crystal	space group	method	remark	result
cubic SrF₂(111) on top of trigonal CaMg₂Sb₂(0001)	-	r2SCAN+rVV10	-	interfacial work of separation 0.604 J m-2; shortest film–substrate distance 1.98 angstrom; interface dipole (ID) -0.408 eV
rhombohedral B₁₃C₂(01-15) on top of cubic Si(110)	-	r2SCAN+rVV10	this method failed a lab check: work of separation	interfacial work of separation 3.25 J m-2
fcc Al(110) on top of cubic V₃Sb(110)	-	r2SCAN+rVV10	-	interfacial work of separation 4.57 J m-2; shortest film–substrate distance 2.46 angstrom; ΔΦ (film relative to the substrate) 0.406 eV
tetragonal LiOH(001) on top of tetragonal Sr₄P₂O(001)	-	r2SCAN+rVV10	-	interfacial work of separation 0.898 J m-2; shortest film–substrate distance 2.27 angstrom; interface dipole (ID) -1.54 eV
P6/mmm TaB2(0001) on Fm-3m SrO(100)	-	r2SCAN+rVV10	this method failed a lab check: work of separation	interfacial work of separation 1.24 J m-2
Hf₆CN₅	C2/m	r2SCAN+rVV10	-	r2SCAN+rVV10 work of adhesion W_ad with α-Al₂O₃(0001) 1.48 J m-2; excess energy of the interface with α-alumina(0001) at the r²SCAN+rVV10 level 2.70 J m-2; W_adh/(2γ_film) on a sapphire(0001) substrate calculated with r²SCAN+rVV10 0.36
cubic TaC(100) on a 6H SiC(10-10) substrate	-	r2SCAN+rVV10 with HSE06 band edges	this method failed a lab check: a barrier's change between two metals on one substrate	barrier height Φ_Bn 1.59 eV; barrier height Φ_Bp 1.32 eV
F-43m CdS(110) on C2/m Ga4GeO8(001)	-	r2SCAN+rVV10 with HSE06 band edges	-	VBO (film − the substrate) 2.30 eV; CBO (film − the substrate) 0.165 eV
MgPSe3 on MoSeS	-	HSE06 with r2SCAN's spin-orbit shift	-	calculated band gap of the bottom layer 1.94 eV; calculated band gap of the top layer 3.04 eV
Al₂O₃(01−12) (corundum structure) with a Sb(0001) overlayer	-	r2SCAN+rVV10 with HSE06 band edges	-	barrier height Φ_Bn 4.83 eV
fcc Al(111) on a monoclinic Lu₂WO₆(001) substrate	-	r2SCAN+rVV10 with HSE06 band edges	this method failed a lab check: a barrier's change between two metals on one substrate	barrier height Φ_Bn 0.730 eV; barrier height Φ_Bp 4.01 eV
P-62m CaAgAs(0001) on P63/mmc MoTe2(0001)	-	r2SCAN+rVV10	-	interfacial work of separation 0.483 J m-2; shortest film–substrate distance 3.24 angstrom; interface dipole (ID) -1.54 eV
Fm-3m TiN(100) on Fm-3m Na2S(110), fit 2	-	r2SCAN+rVV10 with HSE06 band edges	this method failed a lab check: a barrier's change between two metals on one substrate	barrier height Φ_Bn 0.567 eV; barrier height Φ_Bp 3.02 eV
monolayer WSe2 on Cd(0001)	-	r2SCAN+rVV10	-	unrelaxed separation energy per unit area 0.420 J m-2; height of the monolayer above the substrate surface 3.36 angstrom; work function Φ of the contact 3.86 eV; vacuum level shift on adding the 2D layer 0.115 eV
ZnCdSe (Zn content 43.75%)/ZnCdS (Zn content 31.25%) heterostructure, pseudomorphic on Zn₀.₆₂₅Cd₀.₃₇₅Se(001)	-	HSE06 with spin–orbit coupling	-	CBO (second layer − the first layer) 0.0520 eV; VBO (first layer − the second layer) 0.531 eV; calculated band gap of the first layer 1.67 eV; calculated band gap of the second layer 2.25 eV
Fm-3m TiN(100) on Fd-3m CoCr2O4(100)	-	r2SCAN+rVV10	this method failed a lab check: work of separation	interfacial work of separation 2.21 J m-2